DFT results

## potassium cerium oxide (KCeO<sub>2</sub>) (No. 166)
r2SCAN+U results
calculated minimum direct energy gap: 1.27 eV